Within DFT-PBEsol, NaCoNi$_{2}$O$_{6}$ (space group C2/m) is found to have a V/N of 11.3 Å³ per atom.